First-principles data

Q: What does r²SCAN+rVV10 give for C4 Mg1 O1 Si4 (#164)?
A: The net spin moment is 0.00 μB/atom.